{"formula": "bare Cu(111) slab", "case": "tricarbonyl(trimethylenemethane)ruthenium adsorbed on a full inhibitor layer of 1-hexene (bound by BuCHCH2 → C6H11* + ½ H2; 2.7 per nm²), in-plane cell area 1.48 nm²", "xc": "r²SCAN+rVV10", "remark": "not checked against measurements", "molecular adsorption energy (negative if bound) [eV]": -0.75}
{"formula": "pristine (100) surface of TiN", "case": "MoCl5 adsorbed on a full inhibitor layer of iodoethane (bound by EtI → C2H5* + I*; 1.7 per nm²), less one molecule per cell,, in-plane cell area 1.78 nm²", "xc": "optB88-vdW//r²SCAN+rVV10", "remark": "not checked against measurements; its electronic state is in doubt; the inhibitors move aside, over an unknown barrier", "molecular adsorption energy (negative if bound) [eV]": -5.67}
{"formula": "bare W(110) slab", "case": "tetrakis(dimethylamido)hafnium adsorbed on a full inhibitor layer of pinacolborane (bound by HBpin → BC6H12O2* + ½ H2; 2.7 per nm²), in-plane cell area 1.48 nm²", "xc": "rev-vdW-DF2//r²SCAN+rVV10", "remark": "not checked against measurements", "molecular adsorption energy (negative if bound) [eV]": -0.66}
{"formula": "amorphous HfO2 surface with an OH density of 6.7 nm⁻²", "case": "H2O adsorbed on a full inhibitor layer of 1-octanethiol (bound by OctSH + OH* → C8H17S* + H2O; 4.2 per nm²), in-plane cell area 1.19 nm²", "xc": "HSE06-D3(BJ)//r²SCAN+rVV10", "remark": "r2SCAN+rVV10 missed its lab check on layers' densities and losses; one patch of a glass that a learned potential made", "molecular adsorption energy (negative if bound) [eV]": -1.00}
{"formula": "bare Ru(10-10) slab", "case": "HfCl4 adsorbed on a full inhibitor layer of aniline (bound by aniline → C6H6N* + ½ H2; 3.3 per nm²), less one molecule per cell,, in-plane cell area 0.92 nm²", "xc": "rev-vdW-DF2//r²SCAN+rVV10", "remark": "not checked against measurements; its electronic state is in doubt; r2SCAN+rVV10's magnetism here may be an artefact", "molecular adsorption energy (negative if bound) [eV]": -1.43}
{"formula": "methylated amorphous SiO2 (a model of SiOCH), with 2.8 Si-CH3 and 1.4 OH per nm², carrying the product of O-H* + Ru(dmpd)2 → O-Ru(dmpd)* + Hdmpd", "case": "H2 adsorbed, in-plane cell area 1.45 nm²", "xc": "rev-vdW-DF2//r²SCAN+rVV10", "remark": "not checked against measurements; one patch of a glass that a learned potential made; the precursor's own reaction is doubtful; the slab may have a lower form", "molecular adsorption energy (negative if bound) [eV]": -0.43}